Computed values

pristine (001) facet of m-ZrO2, surface Zr atom (bonded to 6 O; 0.9 Å below the adsorbate-free surface's top heavy atom) beside reacted acetylacetone (enol) (split into C5H7O2 (on Zr) and H (on O)), coverage 0.93 per nm²; PBEsol ΔSCF on r²SCAN+rVV10 geometries (remark: its lab check passed, but had no case like this; the surface is metastable, as it has a lower form; other products may be lower; less sure for a transition metal in a compound); Zr 3d5/2 relative binding energy (substrate line set to zero): -0.05 eV